According to r2SCAN, the strontium niobium oxide SrNb$_{4}$O$_{6}$ (P4/mmm, no. 123) (temp. 600 K) has a frequency below which heat is carried (50%) of 225 cm-1 and a frequency below which heat is carried (90%) of 582 cm-1. At the r2SCAN+U level, the yttrium manganese palladium oxide Y$_{2}$MnPdO$_{6}$ (P2$_{1}$/c, no. 14) (temp. 300 K) shows a frequency below which heat is carried (50%) of 63 cm-1 and a frequency below which heat is carried (90%) of 188 cm-1.